First-principles data

| crystal | symmetry | functional | result |
|---|---|---|---|
| Ga5InN6 | P3m1, #156 | DFT-PBEsol | atomic volume 12 Å³ per atom |
| ordered Mo0.75W0.25O3 | Cm, #8 | DFT (r2SCAN) | frequency of the lowest Γ-point optical mode (negative values denote imaginary frequencies) -60.52 cm⁻¹; ε_∞ (isotropic average) 5.131; directionally averaged long-wavelength refractive index 2.265 |
| Rh5Ag2 | I4/mmm, #139 | DFT-PBEsol | mean density of states in a window of roughly ±0.2 eV centred on E_F 1.147 states/eV per atom |
| SrAs2Se4 | P1, #1 | DFT-PBEsol | theoretical E_g 0.7 eV |